Computed values

We ran DFT (r2SCAN) on Ir1 Rb1 S2 (space group R$\bar{3}$m, no. 166) (using the KIrS$_2$ cell parameters) and found that its lowest optical phonon at the zone centre (negative if imaginary) is 92.85 cm⁻¹, its mean electronic relative permittivity is 8.085 and its long-wavelength refractive index (mean over directions) is 2.843.
We ran MACE-MPA-0 (machine-learned potential) on C1 Mg1 Ni1 Rh2 (space group P4/mmm, no. 123) (-2.4% (110) biaxial strain) and found that its lowest optical phonon at the zone centre (negative if imaginary) is 61.16 cm⁻¹.
When cubic aluminum monophosphide ([111] axis strained by +3.6%, remaining dimensions unchanged) is calculated with DFT (r2SCAN), the lowest optical phonon at the zone centre (negative if imaginary) is 410.6 cm⁻¹, the mean electronic relative permittivity is 7.394, the long-wavelength refractive index (mean over directions) is 2.719 and the birefringence (extraordinary less ordinary index) is 0.045. In the lab, unstrained AlP (sphalerite, F-43m) shows an electronic permittivity of 7.5 (derived from refractive index measurements). In the lab, unstrained AlP (zincblende, F-43m) shows a refractive index of 3.027 (300 K).
We ran DFT (r2SCAN) on Pd1 Sb3 Ta2 (space group P$\bar{4}$m2, no. 115) (using the Zr$_2$PdSb$_3$ cell parameters) and found that its lowest optical phonon at the zone centre (negative if imaginary) is 65.34 cm⁻¹.
We ran hybrid DFT (HSE06) on F6 Ni1 P1 Rb1 (space group P3, no. 143) and found that its lowest optical phonon at the zone centre (negative if imaginary) is 42.73 cm⁻¹.
When Ir4Ni (space group Immm) is calculated with hybrid DFT (HSE06), the lowest optical phonon at the zone centre (negative if imaginary) is 109.7 cm⁻¹.
When Na1 S1 Se1 Y1 (space group R3m, no. 160) is calculated with DFT-LDA, the lowest optical phonon at the zone centre (negative if imaginary) is 132.8 cm⁻¹.
When Cd2 S1 Se3 Sn2 (space group R3m, no. 160) is calculated with MACE-MPA-0 (machine-learned potential), the lowest optical phonon at the zone centre (negative if imaginary) is 29.33 cm⁻¹.